DFT results

Q: What does DFT-r2SCAN give for Li2PtTeSe5 [P-1] (no spin)?
A: The formation energy is -0.59 eV atom⁻¹.